DFT results

Calculations on monoclinic Ag-Pd-Au-Sn compound AgPdAuSn₄ [P2/m, No. 10] with MS-PBEl (remark: doubtful: it includes the strain energy of another functional's geometry) yield an energy of mixing from Pd2AuSn4 and Ag2AuSn4 in the R-3m structure of 5.733 meV/atom.